Computed values

AlN(10-10) with 6.5 × 10¹⁴ NH2 cm⁻² replaced by Br, starting from one NH2 per top Al and one H per top N, reaction NH2(surface) + HBr(g) → Br(surface) + NH3(g), 0.93 nm² slab cell; rev-vdW-DF2//r2SCAN+rVV10 (remark: not checked against measurements); mean energy change of the reaction on going from zero to this coverage -0.57 eV; mean reaction energy between 4.3 nm⁻² and this coverage -0.10 eV
the transition state of the gas-phase reaction CoCp2 + Si(OH)3(Si(OH)3) → Co(Si(OH)3)Cp + Si(OH)3(cyclo[CHCHCHCHCH]), doublet path, step 1 of 2; second reactant: a molecular model of an oxygen vacancy, which is an Si-Si bond; surface modeled: silica; ωB97X-D3(BJ) (remark: another of the model's groups binds in the highest saddle, which may lie too low); distance between the Si and C atoms that become bonded in the reaction 3.16 Å; Mayer bond order for the silicon–carbon bond established in the course of the reaction 0.03